a Ge dangling bond (backed by three O) with As in place of the Ge near the interface of GeO2 on Ge(001), 3.6 Å into the amorphous GeO2 from interface 2 by HISS (remark: one site in one model; a nearby site is lower; a lower state of another sort isn't counted; not checked against measurements) => passivation reaction energy (negative if exothermic) exchanging atoms with grey As and Ge (Fermi level at mid-gap of Ge) -0.56 eV